Simulation summary

Crystal  System  Method  Shortest distance from the molecule's As to the surface's Ge [Å]
bare Ge(100), with buckled dimers (p(2×2))  AsH3 adsorbed, 1.28 nm² cell  r2SCAN+rVV10  2.53